| formula | system | functional | remark | shortest bond from adsorbate N to surface Cu [Å] |
|---|---|---|---|---|
| Sn(iPr)(NMe2)3 adsorbed on bare Cu(111) | coverage 0.67 per nm², intact | rev-vdW-DF2 | partly dissociated, with a bond stretched by over 18%; at best metastable, as a reacted form is lower in r2SCAN+rVV10 | 2.01 |